DFT results

- low-density a-InGaZnO4 (ρ = 5.24 g/cm³), O atom (bonded to 3 Zn; 2.99 Å from the defect) at an O vacancy (charge +2; the missing O was bonded to 1 In, 1 Ga and 1 Zn; nearest metals In at 2.2 Å, Zn at 2.7 Å, Ga at 2.8 Å, Zn at 3.0 Å and Zn at 3.2 Å): DFT (r2SCAN) (remark: not checked against measurements; a learned potential made the glass; without the cell's charged background, about 0.2 eV higher per unit of positive charge; with the core hole its sign may differ) initial-state O 1s binding-energy shift (relative to its element's mean in the defect-free film) -0.41 eV, initial-state O 1s binding-energy shift (relative to the same atom without the defect) 0.02 eV